Simulation summary

wurtzite BeO in #186, B–Li defect pair (B_Be–Li_Be), charge-state-specific ground-state geometry | HSE06 (remark: not checked against measurements) | P_min (q = 0), lowest principal value of the elastic dipole tensor Pij (P > 0 for expansion) 1.2 eV | intermediate eigenvalue of the elastic dipole tensor in charge state 0 (positive for lattice expansion) 2.1 eV | elastic dipole tensor, max. principal value (q = 0, > 0 for expansion) 4.2 eV
ferroelectric orthorhombic HfO2, C–Ta defect pair (C_O–Ta_Hf), charge-state-specific ground-state geometry | DD-r²SCAN (remark: not checked against measurements) | P_min (q = -1, EF at VBM), lowest principal value of the elastic dipole tensor Pij (P > 0 for expansion) 1.4 eV | middle principal elastic dipole moment at charge -1, Fermi level at VBM (sign convention: positive expands the crystal) 5.4 eV | largest principal value of the elastic dipole tensor in charge state -1 with the Fermi level at the VBM (positive for lattice expansion) 7.6 eV
Cu2O in #224, Mg–vacancy defect pair (Mg_Cu–V_O), charge-state-specific ground-state geometry | HSE06 (remark: not checked against measurements) | P_min (q = -1, EF at VBM), lowest principal value of the elastic dipole tensor Pij (P > 0 for expansion) -23.3 eV | middle principal elastic dipole moment at charge -1, Fermi level at VBM (sign convention: positive expands the crystal) -17.3 eV | largest principal value of the elastic dipole tensor in charge state -1 with the Fermi level at the VBM (positive for lattice expansion) -12.1 eV
4H-SiC in P63mc, Sc on Si's site next to interstitial O, in its lowest form at each charge | r2SCAN (remark: the spin is unsure; not checked against measurements) | P_min (q = +1, EF at VBM), lowest principal value of the elastic dipole tensor Pij (P > 0 for expansion) 6.1 eV | middle principal elastic dipole moment at charge +1, Fermi level at VBM (sign convention: positive expands the crystal) 27.5 eV | largest principal value of the elastic dipole tensor in charge state +1 with the Fermi level at the VBM (positive for lattice expansion) 43.1 eV
ordered Hf0.5Zr0.5O2 in #7, N–Sc defect pair (N_O–Sc_Hf), ordered phase of the alloy, minimum-energy defect configuration at each q | DD-r²SCAN (remark: not checked against measurements) | P_min (q = 0), lowest principal value of the elastic dipole tensor Pij (P > 0 for expansion) -1.8 eV | intermediate eigenvalue of the elastic dipole tensor in charge state 0 (positive for lattice expansion) 9.6 eV | elastic dipole tensor, max. principal value (q = 0, > 0 for expansion) 11.1 eV
rhombohedral AlLaO3, N–H defect pair (N_O–H_i), charge-state-specific ground-state geometry | r2SCAN (remark: rough, as the host's stress is far from linear; not checked against measurements) | P_min (q = 0), lowest principal value of the elastic dipole tensor Pij (P > 0 for expansion) 2.9 eV | intermediate eigenvalue of the elastic dipole tensor in charge state 0 (positive for lattice expansion) 5.9 eV | elastic dipole tensor, max. principal value (q = 0, > 0 for expansion) 10.9 eV
zincblende GaAs in #216, Te–H defect pair (Te_As–H_i), charge-state-specific ground-state geometry | r2SCAN (remark: the pair may not be bound) | P_min (q = +2, EF at VBM), lowest principal value of the elastic dipole tensor Pij (P > 0 for expansion) 11.5 eV | middle principal elastic dipole moment at charge +2, Fermi level at VBM (sign convention: positive expands the crystal) 11.9 eV | largest principal value of the elastic dipole tensor in charge state +2 with the Fermi level at the VBM (positive for lattice expansion) 15.1 eV
alpha-quartz SiO2 in #154, B–N defect pair (B_Si–N_O), charge-state-specific ground-state geometry | r2SCAN (remark: the supercell may bias an open shell's anisotropy; not checked against measurements) | P_min (q = +1, EF at VBM), lowest principal value of the elastic dipole tensor Pij (P > 0 for expansion) -18.8 eV | middle principal elastic dipole moment at charge +1, Fermi level at VBM (sign convention: positive expands the crystal) -2.6 eV | largest principal value of the elastic dipole tensor in charge state +1 with the Fermi level at the VBM (positive for lattice expansion) 9.3 eV
beta-Si3N4, Si–Ti defect pair (Si_N–Ti_Si), charge-state-specific ground-state geometry | r2SCAN (remark: the supercell may bias an open shell's anisotropy; not checked against measurements) | P_min (q = 0), lowest principal value of the elastic dipole tensor Pij (P > 0 for expansion) -7.3 eV | intermediate eigenvalue of the elastic dipole tensor in charge state 0 (positive for lattice expansion) 13.7 eV | elastic dipole tensor, max. principal value (q = 0, > 0 for expansion) 17.7 eV
monoclinic ZrO2 in P21/c, interstitial Ag, in the lowest form on its migration path | PBEsol (remark: a rival form or path lies close; the supercell may bias an open shell's anisotropy; not checked against measurements) | P_min (q = +2, EF at VBM), lowest principal value of the elastic dipole tensor Pij (P > 0 for expansion) 4.8 eV | middle principal elastic dipole moment at charge +2, Fermi level at VBM (sign convention: positive expands the crystal) 14.6 eV | largest principal value of the elastic dipole tensor in charge state +2 with the Fermi level at the VBM (positive for lattice expansion) 17.3 eV
2H-AlN, Mg–Y defect pair (Mg_Al–Y_Al), charge-state-specific ground-state geometry | DD-r²SCAN (remark: not checked against measurements) | P_min (q = +1, EF at VBM), lowest principal value of the elastic dipole tensor Pij (P > 0 for expansion) 20.9 eV | middle principal elastic dipole moment at charge +1, Fermi level at VBM (sign convention: positive expands the crystal) 23.3 eV | largest principal value of the elastic dipole tensor in charge state +1 with the Fermi level at the VBM (positive for lattice expansion) 25.4 eV
cubic Y2O3, Ge–vacancy defect pair (Ge_Y–V_Y), charge-state-specific ground-state geometry | DD-r²SCAN (remark: not checked against measurements) | P_min (q = -2, EF at VBM), lowest principal value of the elastic dipole tensor Pij (P > 0 for expansion) -8.6 eV | middle principal elastic dipole moment at charge -2, Fermi level at VBM (sign convention: positive expands the crystal) 4.0 eV | largest principal value of the elastic dipole tensor in charge state -2 with the Fermi level at the VBM (positive for lattice expansion) 17.1 eV
zincblende GaP, Zn–vacancy defect pair (Zn_Ga–V_P), charge-state-specific ground-state geometry | r2SCAN (remark: not checked against measurements) | P_min (q = 0), lowest principal value of the elastic dipole tensor Pij (P > 0 for expansion) -9.9 eV | intermediate eigenvalue of the elastic dipole tensor in charge state 0 (positive for lattice expansion) -2.6 eV | elastic dipole tensor, max. principal value (q = 0, > 0 for expansion) -1.9 eV
wurtzite GaN, Li–Li defect pair (Li_Ga–Li_i), charge-state-specific ground-state geometry | HSEsol (remark: not checked against measurements) | P_min (q = -1, EF at VBM), lowest principal value of the elastic dipole tensor Pij (P > 0 for expansion) 3.6 eV | middle principal elastic dipole moment at charge -1, Fermi level at VBM (sign convention: positive expands the crystal) 4.2 eV | largest principal value of the elastic dipole tensor in charge state -1 with the Fermi level at the VBM (positive for lattice expansion) 6.7 eV
β-Ga2O3, Li–S defect pair (Li_Ga–S_O), charge-state-specific ground-state geometry | r2SCAN (remark: not checked against measurements) | P_min (q = +2, EF at VBM), lowest principal value of the elastic dipole tensor Pij (P > 0 for expansion) 5.1 eV | middle principal elastic dipole moment at charge +2, Fermi level at VBM (sign convention: positive expands the crystal) 13.5 eV | largest principal value of the elastic dipole tensor in charge state +2 with the Fermi level at the VBM (positive for lattice expansion) 27.5 eV
HfSiO4 in #141, Pt at an interstitial site (Pt_i), lowest-energy state along the hop path | r2SCAN (remark: not checked against measurements) | P_min (q = 0), lowest principal value of the elastic dipole tensor Pij (P > 0 for expansion) 11.7 eV | intermediate eigenvalue of the elastic dipole tensor in charge state 0 (positive for lattice expansion) 17.3 eV | elastic dipole tensor, max. principal value (q = 0, > 0 for expansion) 22.3 eV
rutile SnO2 in P42/mnm, Sb on Sn's site next to a vacancy of O, in its lowest form at each charge | HSE06 (remark: the pair may not be bound; not checked against measurements) | P_min (q = +3, EF at VBM), lowest principal value of the elastic dipole tensor Pij (P > 0 for expansion) -6.3 eV | middle principal elastic dipole moment at charge +3, Fermi level at VBM (sign convention: positive expands the crystal) 4.4 eV | largest principal value of the elastic dipole tensor in charge state +3 with the Fermi level at the VBM (positive for lattice expansion) 7.3 eV
zincblende GaSb, Ga–vacancy defect pair (Ga_Sb–V_Sb), charge-state-specific ground-state geometry | r2SCAN (remark: not checked against measurements) | P_min (q = -1, EF at VBM), lowest principal value of the elastic dipole tensor Pij (P > 0 for expansion) -15.3 eV | middle principal elastic dipole moment at charge -1, Fermi level at VBM (sign convention: positive expands the crystal) -5.7 eV | largest principal value of the elastic dipole tensor in charge state -1 with the Fermi level at the VBM (positive for lattice expansion) -3.8 eV